rhombohedral Ti3MnCu2Se8 (R-3m) by r²SCAN -> mean atomic volume 20.9 A^3/atom
orthorhombic Cu2BiSbS4 (Pmn21), wavelength: 1550 by HSE06 with independent particles, at 1550 nm -> index of refraction at λ = 1550 nm (HSE06, if hν is below the direct bandgap) 3.25, optical birefringence at λ = 1550 nm calculated from HSE06 bands (provided ħω is below the direct bandgap) 0.089
MnNb35N18 (Cm), (001) surface by PBEsol -> γ_surf 2.93 J m⁻²
hexagonal MgBaGeO4 (P63), (11-20) surface by r²SCAN (remark: perhaps lowered by a distortion) -> γ_surf 1.09 J m⁻²
cubic Co4Cu3CaO12 (Im-3) by r²SCAN -> bulk elastic modulus 231 GPa
Sr2CaGa2S5F2 (I-4m2) by HSE06 -> theoretical smallest direct band-gap energy E_g,dir 0.24 eV
half-Heusler YPdSb (F-43m) by r²SCAN -> mass density 7.41 g/cc, energy relative to the most stable decomposition products -141 meV atom⁻¹, atomization energy per atom 4.83 eV atom⁻¹
orthorhombic Pt2NiHf3 (Cmcm), point defect V_Ni⁰, μ_Ni at the Ni-rich limit by r²SCAN -> formation energy 2.22 eV
hexagonal V2AsSe (P-6m2) by r²SCAN -> total magnetic moment per atom 0.00 μ_B/atom
Os2SnSi3 (C2221) by r²SCAN -> mean atomic volume 15.8 A^3/atom
InAlSb2 (I-42d) by r²SCAN+rVV10 -> E_form -0.22 eV atom⁻¹
triclinic Cd15CaGe15SiAs32 (P1) by HSEsol -> total magnetic moment per atom 0.00 μ_B/atom